First-principles data

formula & symmetry & case & functional & remark & d(Hf–N) for the 4 closest N atoms [Å] & Hf–N bond-stretching force constant (4 nearest N neighbours) [eV/Å²] \\
\hline
BN & F-43m & Hf on B's site, charge +1 & GGA-PBEsol & from a small supercell, whose images affect the defect strongly & 1.89 & 31.9 \\